DFT results

When a Zn atom (bonded to 4 O at 1.97 to 2.10 Å) in amorphous gallium zinc oxide with an atomic Ga:Zn ratio of 1:2 (defect-free, melt-quenched sample 7) is calculated with HSE06 on r2SCAN geometries (remark: such values missed their lab check; a learned potential made the glass), the ⁶⁷Zn NQCC (C_Q) is 44.9 MHz.
We ran HSE06 on r2SCAN geometries on a Zn atom (bonded to 4 O; 3.47 Å from the defect) at an O vacancy holding one H (charge -1; as H on metal; the missing O was bonded to 2 In and 2 Zn; nearest metals Zn at 1.9 Å, In at 2.1 Å, Zn at 2.7 Å, In at 3.0 Å and Ga at 3.2 Å) in a-In–Ga–Zn–O with cation ratio In:Ga:Zn = 1:1:2 (remark: such values missed their lab check; a learned potential made the glass; metals trap two of the electrons, and in HSE06 such forms are almost never as stable as charge +1) and found that its ⁶⁷Zn NQCC (C_Q) is -31.6 MHz.
We ran HSE06 on r2SCAN geometries on a Zn atom (bonded to 5 O at 1.98 to 2.35 Å) in amorphous gallium zinc oxide with an atomic Ga:Zn ratio of 1:1 (defect-free, melt-quenched sample 5) (remark: such values missed their lab check; a learned potential made the glass) and found that its ⁶⁷Zn NQCC (C_Q) is -23.5 MHz.
We ran r²SCAN on a Zn atom (bonded to 4 O at 1.92 to 2.04 Å) in amorphous indium zinc oxide with an atomic In:Zn ratio of 1:1 (defect-free, melt-quenched sample 6) (remark: such values missed their lab check; a learned potential made the glass) and found that its ⁶⁷Zn NQCC (C_Q) is 28.9 MHz and its asymmetry parameter of the nuclear quadrupole interaction is 0.21.
When a Zn atom (bonded to 5 O at 2.01 to 2.11 Å) in amorphous gallium zinc oxide with an atomic Ga:Zn ratio of 1:5 (defect-free, melt-quenched sample 3) is calculated with r²SCAN (remark: such values missed their lab check; a learned potential made the glass), the ⁶⁷Zn NQCC (C_Q) is 13.7 MHz and the asymmetry parameter of the nuclear quadrupole interaction is 0.56.
When a Zn atom (bonded to 4 O; 3.36 Å from the defect) at an O vacancy holding one H (charge -1; as H on metal; the missing O was bonded to 1 Ga and 2 Zn; nearest metals Zn at 1.6 Å, Ga at 1.6 Å, Zn at 2.6 Å, Zn at 2.7 Å and Zn at 3.4 Å) in a-In–Ga–Zn–O with cation ratio In:Ga:Zn = 2:1:1 is calculated with LAK on r2SCAN geometries (remark: such values missed their lab check; a learned potential made the glass; it may ionize in a larger cell; metals trap two of the electrons, and in HSE06 such forms are almost never as stable as charge +1), the ⁶⁷Zn NQCC (C_Q) is -9.8 MHz.
We ran HSE06 on r2SCAN geometries on a Zn atom (bonded to 4 O and 1 H; to 4 O without the defect; 1.79 Å from the defect) at an O vacancy with one H 2.3 Å away (charge -1; as H on metal; the missing O was bonded to 1 In and 4 Zn; the metals nearest to the vacant site are Zn at 1.5 Å, Zn at 1.7 Å, Zn at 2.0 Å, Zn at 2.4 Å and In at 2.4 Å) in amorphous indium zinc oxide with an atomic In:Zn ratio of 1:5 (remark: such values missed their lab check; a learned potential made the glass; it may ionize in a larger cell; metals trap two of the electrons, and in HSE06 such forms are almost never as stable as charge +1) and found that its ⁶⁷Zn NQCC (C_Q) is 16.7 MHz.
We ran r²SCAN on a Zn atom (neighbours O at 1.98, 1.99, 2.07 and 2.30 Å; H at 1.65 Å; nearest metal Zn at 2.61 Å; 1.65 Å from the defect) at interstitial H (charge -1; as H on metal; nearest metals Zn at 1.7 Å, Zn at 1.7 Å, Ga at 2.9 Å, Zn at 3.1 Å and Ga at 3.4 Å) in a-In–Ga–Zn–O with cation ratio In:Ga:Zn = 1:3:6 (remark: such values missed their lab check; a learned potential made the glass; usually not the lowest form at this charge) and found that its ⁶⁷Zn NQCC (C_Q) is -16.9 MHz and its asymmetry parameter of the nuclear quadrupole interaction is 0.73.
When a Zn atom (bonded to 4 O; 2.25 Å from the defect) at an O vacancy (charge +2; the missing O was bonded to 4 Zn; nearest metals Zn at 2.2 Å, Zn at 2.4 Å, Zn at 2.5 Å, Zn at 2.8 Å and Zn at 3.5 Å) in amorphous indium zinc oxide with an atomic In:Zn ratio of 1:3 is calculated with HSE06 on r2SCAN geometries (remark: such values missed their lab check; a learned potential made the glass), the ⁶⁷Zn NQCC (C_Q) is 25.9 MHz.
We ran r²SCAN on a Zn atom (bonded to 4 O; 3.77 Å from the defect) at interstitial H (charge +1; as a hydroxyl; nearest metals Zn at 2.3 Å, Ga at 2.5 Å, Ga at 2.6 Å, In at 2.6 Å and In at 2.9 Å) in a-In–Ga–Zn–O with cation ratio In:Ga:Zn = 2:1:3 (remark: such values missed their lab check; a learned potential made the glass) and found that its ⁶⁷Zn NQCC (C_Q) is 20.9 MHz and its asymmetry parameter of the nuclear quadrupole interaction is 0.16.
We ran HSE06 on r2SCAN geometries on a Zn atom (bonded to 3 O; to 4 O without the defect; 1.61 Å from the defect) at an O vacancy with one H 2.3 Å away (charge -1; as H on metal; the missing O was bonded to 1 In and 2 Zn; the metals nearest to the vacant site are Zn at 1.5 Å, Zn at 1.6 Å, In at 1.8 Å, In at 3.0 Å and In at 3.7 Å) in amorphous indium zinc oxide with an atomic In:Zn ratio of 5:1 (remark: such values missed their lab check; a learned potential made the glass; it may ionize in a larger cell; metals trap two of the electrons, and in HSE06 such forms are almost never as stable as charge +1) and found that its ⁶⁷Zn NQCC (C_Q) is -14.3 MHz.
We ran r²SCAN on a Zn atom (bonded to 4 O; 3.13 Å from the defect) at interstitial H (charge +1; as a hydroxyl; nearest metals Ga at 2.4 Å, Ga at 2.4 Å, Ga at 2.6 Å, Ga at 2.9 Å and Ga at 2.9 Å) in amorphous gallium zinc oxide with an atomic Ga:Zn ratio of 2:1 (remark: such values missed their lab check; a learned potential made the glass; includes a lasting rearrangement of the glass) and found that its ⁶⁷Zn NQCC (C_Q) is -35.8 MHz and its asymmetry parameter of the nuclear quadrupole interaction is 0.89.